When CdCl₂ (P3̄m1) is calculated with HSE06+D3, the net magnetic moment is 0.0 μB/atom.

We ran DD-r2SCANH with spin-orbit coupling on LiGaTi2O6 (C2/m) and found that its excess of the least direct gap over the band gap by DD-r2SCANH is 0.24 eV.